Task: estimate the r²SCAN result for Bi5GeS4 (I4/m).
Answer: volume 27 Å³/atom